First-principles data

Ca2LuNbO6 (P21/c); DFT-r2SCAN; electron effective mass including polaronic renormalisation: 2.4 mₑ
AgCuO4Sc2 (No. 187); DFT-r2SCAN; electron effective mass including polaronic renormalisation: 1.5 mₑ
CoLaO6Se (No. 149); r2SCAN+U; electron effective mass including polaronic renormalisation: 3.2 mₑ; polaronic hole mass: 12 mₑ
Na3AuS2 (R-3c); DFT-r2SCAN; electron effective mass including polaronic renormalisation: 0.98 mₑ
BiOS (No. 139); r2SCAN+rVV10 and r2SCAN; electron effective mass including polaronic renormalisation: 0.44 mₑ
wolframite-type MgMoO4 (P2/c); DFT-r2SCAN; electron effective mass including polaronic renormalisation: 4.5 mₑ
Ca3GeSe4 (No. 25); r2SCAN+rVV10 and r2SCAN; electron effective mass including polaronic renormalisation: 0.61 mₑ
AgO6TaTe (No. 163); DFT-r2SCAN; electron effective mass including polaronic renormalisation: 1.2 mₑ
GaO3Sc (No. 148); DFT-r2SCAN; electron effective mass including polaronic renormalisation: 5.6 mₑ
LiY3Si2O8F2 (C2/c); DFT-r2SCAN; electron effective mass including polaronic renormalisation: 2.4 mₑ
Bi4Ti3O12 (Pc); DFT-r2SCAN; electron effective mass including polaronic renormalisation: 4.8 mₑ
Ca2MgMoO6 (No. 12); DFT-r2SCAN; electron effective mass including polaronic renormalisation: 4.6 mₑ; polaronic hole mass: 8.7 mₑ
Ba5Nb4O15 (P-3m1); DFT-r2SCAN; electron effective mass including polaronic renormalisation: 4.2 mₑ
IrO6Sr3Y (No. 167); DFT-r2SCAN; electron effective mass including polaronic renormalisation: 4.2 mₑ
Y3NbO7 (C2221); DFT-r2SCAN; electron effective mass including polaronic renormalisation: 3.8 mₑ
Cl3HgTl (No. 62); r2SCAN+rVV10 and r2SCAN; electron effective mass including polaronic renormalisation: 3.2 mₑ